2H-AlN, Fe(Al), charge 0, spin 5/2, about C3v symmetry, nucleus: Al with 4 N at 1.89 to 1.90 Å, 4.97 Å from the atom with the most spin by DFT-HSE06 -> ²⁷Al C_Q 1.91 MHz, asymmetry parameter η 0.00, atomic spin population (Voronoi partitioning) 0.001 electrons, spin-up minus spin-down p occupation in the atom's PAW sphere 0.001 electrons
alpha-Al2O3 (R-3c), C on O's site next to La on Al's site, charge -1, spin 1/2, about C1 symmetry, nucleus: Al with 5 O at 1.84 to 2.07 Å and 1 C at 1.91 Å, 1.91 Å from the atom with the most spin by DFT-HSE06 -> ²⁷Al C_Q -14.3 MHz, asymmetry parameter η 0.48, atomic spin population (Voronoi partitioning) 0.011 electrons, spin-up minus spin-down s occupation in the atom's PAW sphere -0.004 electrons, integrated d spin density inside the atomic PAW sphere 0.004 electrons